GGA-PBEsol run on Al6Re (space group Cmcm), randomly placed Al atoms on Re sites, 6.1 per 100 lattice sites, or 43% of the Re sites (remark: the perfect host distorts too) finished: typical nearest-neighbor distance d(Re–Re) = 4.56 Å, typical interatomic distance from rhenium to the closest aluminum atom = 2.55 Å, typical nearest-neighbor distance d(Al–Al) = 2.67 Å